DFT results

ordered Mg₀.₅Zn₀.₅O (space group P3m1), iron incorporated on the zinc sublattice (FeZn) (site 1 of 2), 1 in 8
functional: PBE
remark: doubtful: the moment doesn't fit the electron count, so bands are partly filled on this k-mesh
total spin moment per cell: 4.205 μ_B
highest spin moment of any atom: 3.664 μ_B

MoSi2-type Au₂Al (space group I4/mmm)
functional: PBE
remark: doubtful: it includes the strain energy of another functional's geometry
E_form: -0.31 eV atom⁻¹
lab value: Au2Al (phase not stated): formation enthalpy -0.361 eV/atom (298 K)